Calculated properties

compound & space group & theory & result & experiment \\
\hline
zirconium diselenide (ZrSe2) & Fd-3m & optB86b-vdW & D_calc 5.39 g/cm³; energy above the lowest-energy combination of other phases 12 meV atom⁻¹; D(E_F) 0.02 per eV per atom & ZrSe2 (hexagonal, P-3m1): density = 5.48 g/cm³ \\
PdV3 & P4/nmm & DFT-r2SCAN & D_calc 7.77 g/cm³; energy above the lowest-energy combination of other phases 6 meV atom⁻¹; cohesive energy per atom 4.69 eV atom⁻¹; D(E_F) 0.88 per eV per atom & - \\
Zr5Te4 & I4/m & r2SCAN+rVV10 & D_calc 7.12 g/cm³; energy above the lowest-energy combination of other phases -7 meV atom⁻¹; cohesive energy per atom 5.42 eV atom⁻¹; D(E_F) 0.62 per eV per atom & - \\
Cu3YS3 & Pnma & DFT-r2SCAN & D_calc 5.19 g/cm³; energy above the lowest-energy combination of other phases 65 meV atom⁻¹; cohesive energy per atom 4.47 eV atom⁻¹ & Cu3YS3 (trigonal, P-3): density = 4.7 g/cm³ (pycnometric) \\
Sn2RhMg & P21/c & DFT-r2SCAN & D_calc 7.39 g/cm³; energy above the lowest-energy combination of other phases 112 meV atom⁻¹; cohesive energy per atom 3.71 eV atom⁻¹; D(E_F) 0.38 per eV per atom & - \\
wurtz-stannite CdAg2SiS4 & - & DFT-r2SCAN & D_calc 4.52 g/cm³; energy above the lowest-energy combination of other phases -13 meV atom⁻¹; cohesive energy per atom 3.49 eV atom⁻¹ & - \\
TlHf2S4 & P2/c & DFT-r2SCAN & D_calc 6.36 g/cm³; energy above the lowest-energy combination of other phases 1 meV atom⁻¹; cohesive energy per atom 5.36 eV atom⁻¹; D(E_F) 0.32 per eV per atom & - \\
Rb5CuPu6Cl36 & R3 & r2SCAN+U & D_calc 3.31 g/cm³; energy above the lowest-energy combination of other phases 81 meV atom⁻¹ & - \\
Nb3ScSi4Se4 & P4mm & r2SCAN+rVV10 & D_calc 5.62 g/cm³; energy above the lowest-energy combination of other phases 114 meV atom⁻¹; cohesive energy per atom 5.42 eV atom⁻¹; D(E_F) 0.32 per eV per atom & - \\
molybdenum tetraboride (MoB4) & R-3m & r2SCAN+rVV10 & D_calc 5.62 g/cm³; energy above the lowest-energy combination of other phases 47 meV atom⁻¹; cohesive energy per atom 6.47 eV atom⁻¹; D(E_F) 0.16 per eV per atom & MoB4 (P63/mmc): density = 6.176 g/cm³ \\
1T-hafnium disulfide & - & r2SCAN+D4 & D_calc 5.89 g/cm³; energy above the lowest-energy combination of other phases -90 meV atom⁻¹ & density = 6.03 g/cm³ (hexagonal, theoretical density) \\
PtNdSb & F-43m & DFT-r2SCAN & D_calc 10.04 g/cm³; energy above the lowest-energy combination of other phases -115 meV atom⁻¹ & - \\
BiMg15ScSi7O32 & Cm & r2SCAN0 & D_calc 4.04 g/cm³; energy above the lowest-energy combination of other phases 89 meV atom⁻¹ & - \\
Mo3W4Ta2 & I4mm & DFT-r2SCAN & D_calc 15.81 g/cm³; energy above the lowest-energy combination of other phases 2 meV atom⁻¹; cohesive energy per atom 7.30 eV atom⁻¹; D(E_F) 0.43 per eV per atom & - \\
TaIrBa2O6 & Fm-3m & DFT-r2SCAN & D_calc 9.24 g/cm³; energy above the lowest-energy combination of other phases 16 meV atom⁻¹; cohesive energy per atom 6.29 eV atom⁻¹ & - \\
VHf7Sr16O32 & P2/m & PBE0 & D_calc 6.36 g/cm³; energy above the lowest-energy combination of other phases 14 meV atom⁻¹ & - \\
PdZrAs & Pmmn & DFT-r2SCAN & D_calc 8.75 g/cm³; energy above the lowest-energy combination of other phases 36 meV atom⁻¹; cohesive energy per atom 5.21 eV atom⁻¹; D(E_F) 0.38 per eV per atom & - \\
Ag2WS4 & I-42m & r2SCAN+rVV10 & D_calc 5.23 g/cm³; cohesive energy per atom 4.21 eV atom⁻¹ & - \\
GaPd2Ca2 & C2/c & DFT-r2SCAN & D_calc 5.65 g/cm³; energy above the lowest-energy combination of other phases -36 meV atom⁻¹; cohesive energy per atom 3.84 eV atom⁻¹; D(E_F) 0.23 per eV per atom & - \\
Cs2Cu3Au3S4 & P-3m1 & r2SCAN+rVV10 & D_calc 6.03 g/cm³; energy above the lowest-energy combination of other phases 27 meV atom⁻¹; cohesive energy per atom 3.70 eV atom⁻¹ & - \\
cubic perovskite rubidium tantalate & - & DFT-r2SCAN & D_calc 7.96 g/cm³; energy above the lowest-energy combination of other phases 24 meV atom⁻¹; cohesive energy per atom 6.28 eV atom⁻¹ & - \\
RuDySi & Pnma & DFT-r2SCAN & D_calc 9.12 g/cm³; energy above the lowest-energy combination of other phases 7 meV atom⁻¹; D(E_F) 0.74 per eV per atom & - \\
Ag3SiO4 & P4/nmm & DFT-r2SCAN & D_calc 6.39 g/cm³; energy above the lowest-energy combination of other phases 55 meV atom⁻¹; cohesive energy per atom 4.26 eV atom⁻¹; D(E_F) 0.23 per eV per atom & - \\
Zr2Rb3I7 & C2/c & r2SCAN+rVV10 & D_calc 4.60 g/cm³; energy above the lowest-energy combination of other phases 36 meV atom⁻¹; cohesive energy per atom 3.40 eV atom⁻¹ & - \\
Ti2CN & R-3m & DFT-r2SCAN & D_calc 5.16 g/cm³; energy above the lowest-energy combination of other phases 8 meV atom⁻¹; cohesive energy per atom 6.94 eV atom⁻¹; D(E_F) 0.33 per eV per atom & - \\
V2CuO4 & Fd-3m & DFT-r2SCAN & D_calc 5.29 g/cm³; energy above the lowest-energy combination of other phases 101 meV atom⁻¹; cohesive energy per atom 5.68 eV atom⁻¹; D(E_F) 0.58 per eV per atom & - \\
calcium bromide (CaBr2) & Pa-3 & r2SCAN+rVV10 & D_calc 3.67 g/cm³; energy above the lowest-energy combination of other phases 25 meV atom⁻¹; cohesive energy per atom 3.99 eV atom⁻¹ & CaBr2 (Pnnm): density = 3.3 g/cm³ (298 K), cohesive energy = 257.3 kcal/mol \\
CuY2LuO6 & P-1 & DFT-r2SCAN & D_calc 6.71 g/cm³; energy above the lowest-energy combination of other phases 25 meV atom⁻¹; cohesive energy per atom 6.41 eV atom⁻¹ & - \\
Bi5AgSe8 & F-43m & r2SCAN+rVV10 & D_calc 6.81 g/cm³; energy above the lowest-energy combination of other phases 69 meV atom⁻¹; cohesive energy per atom 3.02 eV atom⁻¹ & - \\
AlCo2Nd2 & P4/mbm & DFT-r2SCAN & D_calc 6.98 g/cm³; energy above the lowest-energy combination of other phases 144 meV atom⁻¹; D(E_F) 0.91 per eV per atom & - \\
Cu4Ni15Co & Cmme & DFT-r2SCAN & D_calc 9.25 g/cm³; energy above the lowest-energy combination of other phases 29 meV atom⁻¹; cohesive energy per atom 4.48 eV atom⁻¹; D(E_F) 0.94 per eV per atom & - \\
TaCa2Rb3O6 & C2/m & DFT-r2SCAN & D_calc 5.31 g/cm³; energy above the lowest-energy combination of other phases 35 meV atom⁻¹; cohesive energy per atom 5.25 eV atom⁻¹ & - \\